{"formula": "monoclinic Co3H8N22", "sg": "P2_1/c", "xc": "r²SCAN", "valence band effective density of states N_v at 300 K [per cm³]": 5.9e+20, "E(VB) − E(VB−1) in the spin channel of the valence-band maximum [eV]": 0.00, "absolute VBM↑–VBM↓ separation [eV]": 0.10}
{"formula": "monoclinic AlLa2Ru2", "sg": "C2/c", "xc": "r²SCAN", "shear modulus [GPa]": 29.8, "modulus of elasticity [GPa]": 79.9, "Poisson's coefficient ν": 0.34, "crystal density [g/cm^3]": 7.56, "bulk modulus of elasticity [GPa]": 77.1, "universal anisotropy index A^U": 0.77}
{"formula": "monoclinic Ag2SiTe3", "sg": "Cc", "xc": "r2SCAN+rVV10", "number of electrons in occupied 4d states per Ag atom": 9.9, "Ag 4d-band center vs. VBM (occupied states) [eV]": -4.03, "number of electrons in occupied 3p states per Si atom": 2.5, "number of electrons in occupied 5s states per Te atom": 1.8, "Te 5s-band center vs. VBM (occupied states) [eV]": -11.46, "number of electrons in occupied 5p states per Te atom": 4.5}
{"formula": "Li2Pb2NpO6", "sg": "P-3", "xc": "r2SCAN+rVV10", "electric field gradient V_zz at O [×10²¹ V/m²]": 5.11, "quadrupole asymmetry parameter for oxygen": 0.22, "magnitude of the O quadrupole coupling constant [MHz]": 3.16, "highest nuclear quadrupole resonance frequency of oxygen [MHz]": 0.940}
{"formula": "monoclinic B4O13Sr7", "sg": "C2/c", "xc": "r²SCAN", "mean atomic volume [Å^3/atom]": 13.7}
{"formula": "monoclinic Ca2HfMoO6", "sg": "P2_1/c", "xc": "r2SCAN+U", "shear modulus [GPa]": 90.9, "modulus of elasticity [GPa]": 232, "Poisson's coefficient ν": 0.28, "crystal density [g/cm^3]": 6.05, "bulk modulus of elasticity [GPa]": 174, "universal anisotropy index A^U": 0.30}
{"formula": "orthorhombic La5PdSn2", "sg": "Pbam", "xc": "r²SCAN", "unscreened Drude ħω_p [eV]": 1.62, "minimum unscreened plasma energy over polarizations [eV]": 1.16, "lowest plasmon energy [eV]": 11.91, "plasmonic FOM (−Re ε/Im ε) at 633 nm": 0.01, "percentage of solar radiation absorbed by an opaque slab [%]": 47, "visible light transmission (VLT) through a 10 nm film [%]": 31}
{"formula": "monoclinic Cu2MnPd6", "sg": "C2/m", "xc": "r²SCAN", "average Bader volume of Mn [Å3]": 10.7, "average Bader volume of Pd [Å3]": 15.7, "average Bader volume of Cu [Å3]": 11.6}
{"formula": "orthorhombic Au4CrPd3", "sg": "Immm", "xc": "r²SCAN", "minimum palladium–gold bond distance d_min [Å]": 2.77, "minimum chromium–palladium bond distance d_min [Å]": 2.79, "nearest-neighbour spacing d(Au–Au) [Å]": 2.82}
{"formula": "tetragonal FeIr2Pt", "sg": "I-4m2", "xc": "r²SCAN", "real part ε_1 of the complex permittivity for 633 nm light": -1.0, "imaginary part of the relative permittivity at 633 nm": 46}
{"formula": "tetragonal Si2V3", "sg": "P4/mbm", "xc": "r²SCAN", "ΔE_f [eV atom⁻¹]": -0.54}
{"formula": "Rb2SrNpS4", "sg": "P2/m", "xc": "r2SCAN+rVV10", "electron effective mass m* [m_0]": 9.60}
{"formula": "monoclinic Cu2F8Pd", "sg": "C2/m", "xc": "r2SCAN+U+rVV10", "E_hull [meV atom⁻¹]": 89, "crystal density [g/cm^3]": 4.85}
{"formula": "monoclinic NbNiRbS3", "sg": "P2_1/m", "xc": "r²SCAN", "real part ε_1 of the complex permittivity for 633 nm light": 8.7, "imaginary part of the relative permittivity at 633 nm": 6.2}
{"formula": "monoclinic AmCrO6", "sg": "C2", "xc": "r2SCAN+rVV10", "ΔE_f [eV atom⁻¹]": -1.96}
{"formula": "monoclinic Br3FRu", "sg": "P2/c", "xc": "r2SCAN+rVV10", "mean atomic volume [Å^3/atom]": 29.3}
{"formula": "tetragonal Al4La", "sg": "I4/mmm", "xc": "r²SCAN", "number of electrons in occupied 5d states per La atom": 2.3, "band center ε_5d − E_F of occupied La states [eV]": -2.43, "number of electrons in occupied 4f states per La atom": 0.2, "band center ε_4f − E_F of occupied La states [eV]": -1.31, "number of electrons in occupied 3p states per Al atom": 2.1, "band center ε_3p − E_F of occupied Al states [eV]": -3.46}
{"formula": "Ni2PtCu2Ga2", "sg": "C2/m", "xc": "r²SCAN", "electronic DOS at the Fermi energy [per eV per atom]": 0.46}
{"formula": "Ti2V4Al3C3", "sg": "C2/c", "xc": "r²SCAN", "ΔE_f [eV atom⁻¹]": -0.67}
{"formula": "tetragonal AgCeSb2", "sg": "P4/nmm", "xc": "r2SCAN+rVV10", "reflectivity for light of wavelength 450 nm [%]": 47, "reflectivity for light of wavelength 550 nm [%]": 47, "reflectivity for light of wavelength 633 nm [%]": 48, "reflectivity for light of wavelength 650 nm [%]": 48}
{"formula": "cubic HfMn4Sn", "sg": "F-43m", "xc": "r²SCAN", "unscreened Drude ħω_p [eV]": 2.17, "lowest plasmon energy [eV]": 16.88, "percentage of solar radiation absorbed by an opaque slab [%]": 41, "visible light transmission (VLT) through a 10 nm film [%]": 19, "mean ε2 over 800–2500 nm (interband only, no Drude term)": 43}
{"formula": "hexagonal zinc thioindate", "sg": "P6_3mc", "xc": "r2SCAN+rVV10", "electron DOS mass m_de [m_0]": 0.17, "effective density of states in the conduction band at 300 K [per cm³]": 1.8e+18, "energy distance from the lowest conduction band to the next [eV]": 0.39, "hole effective mass m_h* [m_0]": 0.81, "valence band DOS mass [m_0]": 2.4, "valence band effective density of states N_v at 300 K [per cm³]": 9.2e+19}
{"formula": "monoclinic La2Si4Zr3", "sg": "P2_1/c", "xc": "r²SCAN", "worst-axis ρ_0λ [×10⁻¹⁶ Ω m²]": 32.0, "current spin polarization [%]": 16}
{"formula": "Ba2SrGa2Al3", "sg": "P63/mmc", "xc": "r²SCAN", "interband imaginary permittivity ε″ at 3 eV": 15, "interband imaginary permittivity ε″ at 5 eV": 4.7}
{"formula": "tetragonal AlNi2Zn", "sg": "P4/mmm", "xc": "r²SCAN", "ΔE_f [eV atom⁻¹]": -0.45}
{"formula": "Mg4P6N12Te", "sg": "I-43m", "xc": "r²SCAN", "B/G ratio": 2.05, "speed of sound (longitudinal) [km/s]": 8.85, "shear-wave speed c_s [km/s]": 4.81, "average speed of sound [km/s]": 5.36, "T_D [K]": 680, "lower limit of lattice thermal conductivity [W m-1 K-1]": 1.9}
{"formula": "tetragonal Hf2InPd2", "sg": "P4/mbm", "xc": "r²SCAN", "average Bader volume of Hf [Å3]": 14.3, "average Bader volume of Pd [Å3]": 21.7, "average Bader volume of In [Å3]": 22.6}
{"formula": "tetragonal AsCr2O6", "sg": "P4_2/mnm", "xc": "r2SCAN+U", "Cr 3d partial density of states at the Fermi level per eV per Cr atom": 0.49, "As 4s partial density of states at the Fermi level per eV per As atom": 0.001, "As 4p partial density of states at the Fermi level per eV per As atom": 0.010, "O 2p partial density of states at the Fermi level per eV per O atom": 0.15}
{"formula": "orthorhombic NiSc2Y", "sg": "Pnma", "xc": "r²SCAN", "electric field gradient V_zz at Ni [×10²¹ V/m²]": 8.22, "quadrupole asymmetry parameter for nickel": 0.30, "magnitude of the Ni quadrupole coupling constant [MHz]": 32.2, "highest nuclear quadrupole resonance frequency of nickel [MHz]": 16.3}
{"formula": "tetragonal SnTe3", "sg": "P4/nmm", "xc": "r2SCAN+rVV10", "Fermi-level DOS including spin-orbit effects [per eV per atom]": 0.45}
{"formula": "MgInSn2", "sg": "P4/mmm", "xc": "r²SCAN", "number of electrons in occupied 5s states per In atom": 1.4, "band center ε_5s − E_F of occupied In states [eV]": -4.90, "number of electrons in occupied 5p states per In atom": 2.0, "band center ε_5p − E_F of occupied In states [eV]": -4.05, "number of electrons in occupied 5s states per Sn atom": 1.7, "band center ε_5s − E_F of occupied Sn states [eV]": -6.73}
{"formula": "orthorhombic iron monogermanide (FeGe)", "sg": "Pnma", "xc": "r²SCAN", "electronic DOS at the Fermi energy [per eV per atom]": 0.33}